Crystal; Case; Theory; Remark; Result
gas-phase reaction Zn(acac)2(NH2Me) → Zn(acac)2 + MeNH2; acac: acetylacetonato; a collision-limit estimate on ωB97M(2)//PBE0-D3(BJ); not checked against measurements; "log10 of the upper limit to the high-pressure-limit rate constant (s⁻¹) at 200 °C 12.1; log10 of the upper limit to the high-pressure-limit rate constant (s⁻¹) at 300 °C 13.0"
gas-phase reaction TiBr(NMe2)3 → Ti(NMe2)3 + Br; -; a collision-limit estimate on CCSD(T)//PBE0-D3(BJ); not checked against measurements; "log10 of the upper limit to the high-pressure-limit rate constant (s⁻¹) at 200 °C -30.4; log10 of the upper limit to the high-pressure-limit rate constant (s⁻¹) at 300 °C -22.1; log10 of the upper limit to the high-pressure-limit rate constant (s⁻¹) at 400 °C -16.3"
the gas-phase reaction NbF2 → NbF + F; -; a collision-limit estimate on ωB97M(2)//PBE0-D3(BJ); not checked against measurements; "log10 of the upper limit to the high-pressure-limit rate constant (s⁻¹) at 200 °C -55.6; log10 of the upper limit to the high-pressure-limit rate constant (s⁻¹) at 300 °C -43.0; log10 of the upper limit to the high-pressure-limit rate constant (s⁻¹) at 400 °C -34.2"
gas-phase reaction W(OtBu)5 → W(OtBu)4 + OtBu; -; a collision-limit estimate on PBE0-D3(BJ); not checked against measurements; "log10 of the upper limit to the high-pressure-limit rate constant (s⁻¹) at 200 °C -9.3; log10 of the upper limit to the high-pressure-limit rate constant (s⁻¹) at 300 °C -3.9; log10 of the upper limit to the high-pressure-limit rate constant (s⁻¹) at 400 °C -0.2"
gas-phase reaction Mo(OH)5 → Mo(OH)4 + OH; -; a collision-limit estimate on PBE0-D3(BJ); not checked against measurements; "log10 of the upper limit to the high-pressure-limit rate constant (s⁻¹) at 200 °C -19.2; log10 of the upper limit to the high-pressure-limit rate constant (s⁻¹) at 300 °C -12.5; log10 of the upper limit to the high-pressure-limit rate constant (s⁻¹) at 400 °C -7.9"
the gas-phase reaction AlCpCl2 → AlCl2 + Cp; -; a collision-limit estimate on PBE0-D3(BJ); not checked against measurements; "log10 of the upper limit to the high-pressure-limit rate constant (s⁻¹) at 200 °C -17.0; log10 of the upper limit to the high-pressure-limit rate constant (s⁻¹) at 300 °C -10.6; log10 of the upper limit to the high-pressure-limit rate constant (s⁻¹) at 400 °C -6.2"
gas-phase reaction Zr(NMe2)3(NEtMe) → Zr(NMe2)2(NEtMe) + NMe2; -; a collision-limit estimate on ωB97M-V//PBE0-D3(BJ); not checked against measurements; "log10 of the upper limit to the high-pressure-limit rate constant (s⁻¹) at 200 °C -20.9; log10 of the upper limit to the high-pressure-limit rate constant (s⁻¹) at 300 °C -13.8; log10 of the upper limit to the high-pressure-limit rate constant (s⁻¹) at 400 °C -8.7"
the gas-phase reaction [CaF2]2 → 2 CaF2; -; a collision-limit estimate on PBE0-D3(BJ); not checked against measurements; "log10 of the upper limit to the high-pressure-limit rate constant (s⁻¹) at 200 °C -9.9; log10 of the upper limit to the high-pressure-limit rate constant (s⁻¹) at 300 °C -5.0; log10 of the upper limit to the high-pressure-limit rate constant (s⁻¹) at 400 °C -1.6"
gas-phase reaction YCp2(iBu) → YCp2 + iBu; -; a collision-limit estimate on r2SCAN-D4//PBE0-D3(BJ); not checked against measurements; "log10 of the upper limit to the high-pressure-limit rate constant (s⁻¹) at 200 °C -8.4; log10 of the upper limit to the high-pressure-limit rate constant (s⁻¹) at 300 °C -3.2; log10 of the upper limit to the high-pressure-limit rate constant (s⁻¹) at 400 °C 0.4"
the gas-phase reaction WOF4(NCMe) → WOF4 + MeCN; NCMe: acetonitrile; a collision-limit estimate on CCSD(T)//PBE0-D3(BJ); not checked against measurements; "log10 of the upper limit to the high-pressure-limit rate constant (s⁻¹) at 200 °C 7.8; log10 of the upper limit to the high-pressure-limit rate constant (s⁻¹) at 300 °C 9.3; log10 of the upper limit to the high-pressure-limit rate constant (s⁻¹) at 400 °C 10.4"
gas-phase reaction Si(OMe)3(OAc) → Si(OMe)3 + OAc; -; a collision-limit estimate on ωB97M-V//PBE0-D3(BJ); not checked against measurements; "log10 of the upper limit to the high-pressure-limit rate constant (s⁻¹) at 200 °C -39.7; log10 of the upper limit to the high-pressure-limit rate constant (s⁻¹) at 300 °C -29.3; log10 of the upper limit to the high-pressure-limit rate constant (s⁻¹) at 400 °C -22.0"
gas-phase reaction IrCp(CO)(NMe3) → IrCp(NMe3) + CO; -; a collision-limit estimate on ωB97M(2)//PBE0-D3(BJ); "not checked against measurements; a species has a lower, rearranged form"; "log10 of the upper limit to the high-pressure-limit rate constant (s⁻¹) at 200 °C -13.0; log10 of the upper limit to the high-pressure-limit rate constant (s⁻¹) at 300 °C -7.4; log10 of the upper limit to the high-pressure-limit rate constant (s⁻¹) at 400 °C -3.5"
gas-phase reaction TiCl3(SMe) → TiCl3 + SMe; -; a collision-limit estimate on ωB97M-V//PBE0-D3(BJ); "not checked against measurements; unsure, as CCSD(T) disagrees"; "log10 of the upper limit to the high-pressure-limit rate constant (s⁻¹) at 200 °C -8.3; log10 of the upper limit to the high-pressure-limit rate constant (s⁻¹) at 300 °C -3.8; log10 of the upper limit to the high-pressure-limit rate constant (s⁻¹) at 400 °C -0.7"
gas-phase reaction GeCl3(iPr-amd) → GeCl3 + iPr-amd; iPr-amd: N,N'-diisopropylacetamidinato; a collision-limit estimate on ωB97M-V//PBE0-D3(BJ); not checked against measurements; "log10 of the upper limit to the high-pressure-limit rate constant (s⁻¹) at 200 °C -14.3; log10 of the upper limit to the high-pressure-limit rate constant (s⁻¹) at 300 °C -8.2; log10 of the upper limit to the high-pressure-limit rate constant (s⁻¹) at 400 °C -3.8"
gas-phase reaction In(CF3)3 → In(CF3)2 + CF3; -; a collision-limit estimate on PBE0-D3(BJ); not checked against measurements; "log10 of the upper limit to the high-pressure-limit rate constant (s⁻¹) at 200 °C -5.8; log10 of the upper limit to the high-pressure-limit rate constant (s⁻¹) at 300 °C -1.5; log10 of the upper limit to the high-pressure-limit rate constant (s⁻¹) at 400 °C 1.5"
the gas-phase reaction PMe2(iBu) → PMe2 + iBu; -; a collision-limit estimate on r2SCAN-D4//PBE0-D3(BJ); not checked against measurements; "log10 of the upper limit to the high-pressure-limit rate constant (s⁻¹) at 200 °C -9.7; log10 of the upper limit to the high-pressure-limit rate constant (s⁻¹) at 300 °C -4.5; log10 of the upper limit to the high-pressure-limit rate constant (s⁻¹) at 400 °C -0.8"
gas-phase reaction HfEt3 → HfEt2 + Et; -; a collision-limit estimate on CCSD(T)//PBE0-D3(BJ); not checked against measurements; "log10 of the upper limit to the high-pressure-limit rate constant (s⁻¹) at 200 °C -9.9; log10 of the upper limit to the high-pressure-limit rate constant (s⁻¹) at 300 °C -4.8; log10 of the upper limit to the high-pressure-limit rate constant (s⁻¹) at 400 °C -1.2"
gas-phase reaction AlBr3(OH2) → AlBr3 + H2O; -; a collision-limit estimate on PBE0-D3(BJ); not checked against measurements; "log10 of the upper limit to the high-pressure-limit rate constant (s⁻¹) at 200 °C 5.2; log10 of the upper limit to the high-pressure-limit rate constant (s⁻¹) at 300 °C 7.1; log10 of the upper limit to the high-pressure-limit rate constant (s⁻¹) at 400 °C 8.5"
gas-phase reaction Ti(MeCp)(OiPr)3 → Ti(MeCp)(OiPr)2 + OiPr; -; a collision-limit estimate on r2SCAN-D4//PBE0-D3(BJ); not checked against measurements; "log10 of the upper limit to the high-pressure-limit rate constant (s⁻¹) at 200 °C -20.8; log10 of the upper limit to the high-pressure-limit rate constant (s⁻¹) at 300 °C -13.6; log10 of the upper limit to the high-pressure-limit rate constant (s⁻¹) at 400 °C -8.6"
gas-phase reaction BEt3 → BEt2 + Et; -; a collision-limit estimate on ωB97M(2)//PBE0-D3(BJ); not checked against measurements; "log10 of the upper limit to the high-pressure-limit rate constant (s⁻¹) at 200 °C -25.7; log10 of the upper limit to the high-pressure-limit rate constant (s⁻¹) at 300 °C -17.5; log10 of the upper limit to the high-pressure-limit rate constant (s⁻¹) at 400 °C -11.8"
gas-phase reaction Pt(MeCp)Me3 → Pt(MeCp)Me2 + Me; -; a collision-limit estimate on ωB97M(2)//PBE0-D3(BJ); not checked against measurements; "log10 of the upper limit to the high-pressure-limit rate constant (s⁻¹) at 200 °C -6.3; log10 of the upper limit to the high-pressure-limit rate constant (s⁻¹) at 300 °C -1.9; log10 of the upper limit to the high-pressure-limit rate constant (s⁻¹) at 400 °C 1.2"
gas-phase reaction Sn(iBu)4 → Sn(iBu)3 + iBu; -; a collision-limit estimate on ωB97M(2)//PBE0-D3(BJ); not checked against measurements; "log10 of the upper limit to the high-pressure-limit rate constant (s⁻¹) at 200 °C -10.9; log10 of the upper limit to the high-pressure-limit rate constant (s⁻¹) at 300 °C -5.3; log10 of the upper limit to the high-pressure-limit rate constant (s⁻¹) at 400 °C -1.3"
gas-phase reaction CuCl(NMe3) → CuCl + NMe3; -; a collision-limit estimate on CCSD(T)//PBE0-D3(BJ); not checked against measurements; "log10 of the upper limit to the high-pressure-limit rate constant (s⁻¹) at 200 °C -5.6; log10 of the upper limit to the high-pressure-limit rate constant (s⁻¹) at 300 °C -1.5; log10 of the upper limit to the high-pressure-limit rate constant (s⁻¹) at 400 °C 1.4"
gas-phase reaction ScCp2(NHtBu) → ScCp2 + NHtBu; -; a collision-limit estimate on r2SCAN-D4//PBE0-D3(BJ); not checked against measurements; "log10 of the upper limit to the high-pressure-limit rate constant (s⁻¹) at 200 °C -16.1; log10 of the upper limit to the high-pressure-limit rate constant (s⁻¹) at 300 °C -9.7; log10 of the upper limit to the high-pressure-limit rate constant (s⁻¹) at 400 °C -5.2"
the gas-phase reaction RhCp(CO)(CNMe) → RhCp(CO) + CNMe; CNMe: methyl isocyanide; a collision-limit estimate on CCSD(T)//PBE0-D3(BJ); "not checked against measurements; a ground state's spin is unsure"; "log10 of the upper limit to the high-pressure-limit rate constant (s⁻¹) at 200 °C -8.4; log10 of the upper limit to the high-pressure-limit rate constant (s⁻¹) at 300 °C -3.9; log10 of the upper limit to the high-pressure-limit rate constant (s⁻¹) at 400 °C -0.7"
gas-phase reaction [GeI2]2 → 2 GeI2; -; a collision-limit estimate on ωB97M-V//PBE0-D3(BJ); not checked against measurements; "log10 of the upper limit to the high-pressure-limit rate constant (s⁻¹) at 200 °C 9.0; log10 of the upper limit to the high-pressure-limit rate constant (s⁻¹) at 300 °C 10.8; log10 of the upper limit to the high-pressure-limit rate constant (s⁻¹) at 400 °C 12.0"
gas-phase reaction Hf(NMe2)2 → Hf(NMe2) + NMe2; -; a collision-limit estimate on ωB97M-V//PBE0-D3(BJ); not checked against measurements; "log10 of the upper limit to the high-pressure-limit rate constant (s⁻¹) at 200 °C -22.6; log10 of the upper limit to the high-pressure-limit rate constant (s⁻¹) at 300 °C -15.2; log10 of the upper limit to the high-pressure-limit rate constant (s⁻¹) at 400 °C -10.1"
the gas-phase reaction Si(NMe2)3(OPh) → Si(NMe2)3 + OPh; -; a collision-limit estimate on ωB97M-V//PBE0-D3(BJ); not checked against measurements; "log10 of the upper limit to the high-pressure-limit rate constant (s⁻¹) at 200 °C -28.9; log10 of the upper limit to the high-pressure-limit rate constant (s⁻¹) at 300 °C -20.2; log10 of the upper limit to the high-pressure-limit rate constant (s⁻¹) at 400 °C -14.1"
gas-phase reaction MoCl2(OiPr)3 → MoCl2(OiPr)2 + OiPr; -; a collision-limit estimate on r2SCAN-D4//PBE0-D3(BJ); not checked against measurements; "log10 of the upper limit to the high-pressure-limit rate constant (s⁻¹) at 200 °C -10.8; log10 of the upper limit to the high-pressure-limit rate constant (s⁻¹) at 300 °C -5.4; log10 of the upper limit to the high-pressure-limit rate constant (s⁻¹) at 400 °C -1.6"
gas-phase reaction MoCl3 → MoCl2 + Cl; -; a collision-limit estimate on CCSD(T)//PBE0-D3(BJ); not checked against measurements; "log10 of the upper limit to the high-pressure-limit rate constant (s⁻¹) at 200 °C -24.8; log10 of the upper limit to the high-pressure-limit rate constant (s⁻¹) at 300 °C -17.5; log10 of the upper limit to the high-pressure-limit rate constant (s⁻¹) at 400 °C -12.4"
gas-phase reaction BCpMe2 → BCpMe + Me; -; a collision-limit estimate on PBE0-D3(BJ); not checked against measurements; "log10 of the upper limit to the high-pressure-limit rate constant (s⁻¹) at 200 °C -23.5; log10 of the upper limit to the high-pressure-limit rate constant (s⁻¹) at 300 °C -16.2; log10 of the upper limit to the high-pressure-limit rate constant (s⁻¹) at 400 °C -11.0"
the gas-phase reaction TiCl3(iPr-amd) → TiCl3 + iPr-amd; iPr-amd: N,N'-diisopropylacetamidinato; a collision-limit estimate on r2SCAN-D4//PBE0-D3(BJ); not checked against measurements; "log10 of the upper limit to the high-pressure-limit rate constant (s⁻¹) at 200 °C -18.1; log10 of the upper limit to the high-pressure-limit rate constant (s⁻¹) at 300 °C -11.4; log10 of the upper limit to the high-pressure-limit rate constant (s⁻¹) at 400 °C -6.8"